Formula; Space group; Method; P 3p electron count per atom (filled states); DOS-weighted average of E − EF over occupied P 3p states [eV]
NaLaCo4P4; P4/mmm; r2SCAN meta-GGA; 3.7; -4.63